DFT results

| formula | space group | system | method | remark | result |
|---|---|---|---|---|---|
| HfSiO4 | I41/amd | vacancy of Si, charge -1, spin 1/2, about C1 symmetry, nucleus: Si with 4 O at 1.63 Å, 2.91 Å from the atom with the most spin | DFT-HSE06 | - | spin-up minus spin-down electron count in the atom's Voronoi cell 0.000 electrons |
| amorphous Si3N4 with 4.3 NH2 and 4.3 NH per nm² | - | H2 adsorbed on a full inhibitor layer of trichloro(propyl)silane (bound by Si(nPr)Cl3 + H* → SiC3H7Cl2* + HCl; 2.6 per nm²), 1.16 nm² cell | transition-state theory on r2SCAN+rVV10 | this method missed its lab check on layers' densities and losses; one patch of a glass that a learned potential made; the slab has a lower form | log10 of the rate coefficient for molecular desorption in s⁻¹ at 350 °C 13.0; log10 of the rate coefficient for molecular desorption in s⁻¹ at 450 °C 12.9 |